r²SCAN-D4/SMD//B3LYP-D4 gives aqueous-phase water attack on the phosphosilicate glass (PSG) model cluster PO(OH)$_2$-OSi(OH)$_3$ with rupture of the P–O bond (3 further explicit waters, in pure water, associative path) (remark: this method missed its lab check) a Gibbs energy of the reactant complex relative to the separated reactants (25 °C) of -35.5 kJ/mol, a Gibbs energy of the first transition state relative to the separated reactants (P-O forms and H transfer, 25 °C) of 97.8 kJ/mol, a Gibbs energy of the first intermediate relative to the separated reactants (adduct, 25 °C) of 95.5 kJ/mol, a Gibbs energy of the second intermediate relative to the separated reactants (adduct, 25 °C) of 70.3 kJ/mol, a Gibbs energy of the third transition state relative to the separated reactants (P-O breaks and H transfer, 25 °C) of 93.5 kJ/mol and a Gibbs energy of the product complex relative to the separated reactants (25 °C) of -16.4 kJ/mol.

DFT-r2SCAN predicts that a zirconium atom occupying a carbon lattice site ($\mathrm{Zr_{C}}$) in zinc-blende silicon carbide has a distance from the Zr atom to its nearest neighbour, Si (charge +4) of 2.38 Å, a displacement of the Zr atom from the lattice site (charge +4) of 1.06 Å, a distance from the Zr atom to its nearest neighbour, Si (charge +3) of 2.39 Å, a displacement of the Zr atom from the lattice site (charge +3) of 0.98 Å, a distance from the Zr atom to its nearest neighbour, C (charge +2) of 2.20 Å and a displacement of the Zr atom from the lattice site (charge +2) of 1.27 Å.